| formula | case | theory | remark | ΔE<sub>B</sub>(Zr 3d) relative to ZrF<sub>4</sub> vapor (solid referred to the Fermi level, vapor to the vacuum level) [eV] |
|---|---|---|---|---|
| TiN(001)/monoclinic ZrO<sub>2</sub>(010)/TiN(001) capacitor | Zr atom (bonded to 4 O at 2.02 to 2.17 Å and 1 N at 2.22 Å; 2.0 Å from the defect's centre; 2.3 Å into the monoclinic ZrO2(010) from the electrode's outer plane) at an O vacancy (2.0 Å into the monoclinic ZrO2(010) from the electrode's outer plane) in a stack | LAK ΔSCF on r2SCAN geometries | atoms' shifts narrowly missed their lab check; one small model of the interface; the stack has a lower, rebuilt form; the stack's own moments are left out; a final state screened by an electron from the metal, up to 1 eV under the poorly screened one; the oxide's binding energies are probably too high | -9.88 |